First-principles data

Crystal, Symmetry, System, Method, Remark, Result
ordered CdSe0.25Te0.75, "P3m1, trigonal", +1% biaxial strain in the (0001) plane, PBE, -, direction-averaged hole mass m_h (harmonic mean) 0.123 m₀; strain energy 1.417 meV per atom; average in-plane stress (σ_xx + σ_yy)/2 (tensile > 0) 0.638 GPa
Li4TaBiNb2O12, "R3, rhombohedral", -1.5% uniaxial strain along [0001], rev-vdW-DF2, doubtful, direction-averaged hole mass m_h (harmonic mean) 3.231 m₀
LaLuAl2O6, "I-42m, tetragonal", "+2% uniaxial strain along [110], other dimensions held", r2SCAN+rVV10, doubtful, direction-averaged hole mass m_h (harmonic mean) 1.208 m₀
SbCl3 (butter of antimony), -, two-dimensional (2D) nanosheet, PBEsol, doubtful, direction-averaged hole mass m_h (harmonic mean) 3.650 m₀
cubic perovskite yttrium monoaluminate, "Pm-3m, cubic", -, PBEsol, -, direction-averaged hole mass m_h (harmonic mean) 0.725 m₀; polycrystalline shear modulus in the Voigt-Reuss-Hill approximation 148.2 GPa; Young's modulus (Voigt–Reuss–Hill average) 362.0 GPa; ΔE (vs. R-3c phase) 102.4 meV per atom; VRH Poisson's ratio 0.221
α-TeVO4, -, +3% uniaxial strain along [100], PBE, doubtful, direction-averaged hole mass m_h (harmonic mean) 4.112 m₀
Bi2S3 (bismuth trisulfide), -, "two-dimensional (2D) nanosheet, -2% biaxial strain in its plane", SCAN, -, direction-averaged hole mass m_h (harmonic mean) 0.522 m₀
ordered In0.5Ga0.5AlO3, "Cm, monoclinic", -, PBE, -, direction-averaged hole mass m_h (harmonic mean) 4.840 m₀